First-principles data

## tetragonal TlBiFeO3Br (#129)
r2SCAN+U+rVV10 results
mass density: 7.92 g/cc
energy above the convex hull of competing phases: 110 meV/atom

## monoclinic CsInBiSb (#12)
HSE06 results
computed E_g (direct): 0.46 eV